Calculations on a (001) film of AuAgIn (about 9 Å thick, with Cu for the outermost Au) with r²SCAN yield a theoretical bandgap of 0.00 eV.
Calculations on the (11-20) face of YSeF (yttrium fluoroselenide) (P63/mmc, no. 194) (slab thickness = 3.9 Å) with HISS yield a theoretical bandgap of 2.83 eV.